{"formula": "Au1 Br1 I3 Sc1", "sg": "#1", "xc": "r²SCAN+D3(BJ)", "average volume per atom [A^3/atom]": 39}
{"formula": "Fe4As5O13", "sg": "P-1", "xc": "HSE06 hybrid DFT", "remark": "not the ground state", "largest local magnetic moment (spin contribution) [Bohr magnetons]": 4.176}
{"formula": "Au1 Ba6 In1", "sg": "#139", "xc": "r2SCAN meta-GGA", "density of states within about 0.2 eV of the Fermi energy [states/eV per atom]": 0.964}
{"formula": "Ga4Al3As7", "sg": "R3", "xc": "HSE06 hybrid DFT", "theoretical energy band gap [eV]": 2.0}
{"formula": "MnPt2Cd", "sg": "P4/mmm", "xc": "HSE06 hybrid DFT", "density of states within about 0.4 eV of the Fermi energy [states/eV per atom]": 0.262, "largest local magnetic moment (spin contribution) [Bohr magnetons]": 4.420}
{"formula": "Sr3SiSe", "sg": "Imma", "xc": "r2SCAN meta-GGA", "average electron effective mass [m_0]": 0.23}
{"formula": "Ca1 H1 Mn1 P1", "sg": "#186", "case": "cell parameters taken from CaCdPH", "xc": "r2SCAN meta-GGA", "largest local magnetic moment (spin contribution) [Bohr magnetons]": 4.328}
{"formula": "Au1 Ca4 Pd2", "sg": "#166", "xc": "r²SCAN-L", "remark": "doubtful: it includes the strain energy of another functional's geometry", "formation energy [eV/atom]": -0.6}
{"formula": "CsMg4SbP2", "sg": "P4/mmm", "xc": "r2SCAN meta-GGA", "isotropic shear modulus μ (Hill approximation) [GPa]": 17.13, "E_Hill [GPa]": 42.89, "elastic stiffness constant C11 [GPa]": 80.81, "elastic stiffness constant C12 [GPa]": 11.98, "elastic stiffness constant C13 [GPa]": 10.82}
{"formula": "Pt5S3Se6Te", "sg": "P3m1", "xc": "HSE06+D3(BJ)", "remark": "doubtful: it includes the strain energy of another functional's geometry", "formation energy [eV/atom]": -0.4}
{"formula": "As3 Sc2 Y1", "sg": "#139", "xc": "r2SCAN meta-GGA", "average volume per atom [A^3/atom]": 22}
{"formula": "Fe1 Nb6 Sn2", "sg": "#189", "xc": "PET-OMat-S (machine-learned potential)", "average volume per atom [A^3/atom]": 19}
{"formula": "Ba3 Ca1 La2 N4", "sg": "#6", "case": "at a pressure of 6 GPa", "xc": "PET-OMAD-S (machine-learned potential)", "average volume per atom [A^3/atom]": 22}
{"formula": "Cl6 Cr1 Cu1 Rb2", "sg": "#164", "case": "uud spin arrangement", "xc": "LDA (VWN)+U", "total magnetic moment per atom [μ_B/atom]": 0.1}
{"formula": "Ba3 Ge2 O6 Sr1", "sg": "#164", "case": "biaxially strained by +1% in the (10-10) plane", "xc": "r2SCAN meta-GGA", "average volume per atom [A^3/atom]": 19}
{"formula": "Cd2 La5 Sn1", "sg": "#140", "xc": "r2SCAN meta-GGA", "crystallographic density Dx [g/cm3]": 6.647, "average nearest-neighbor distance [angstrom]": 3.270, "lattice parameter a [angstrom]": 8.819, "unit cell dimension c [angstrom]": 13.34, "average distance from the Cd site to its 9 nearest neighbors [angstrom]": 3.343}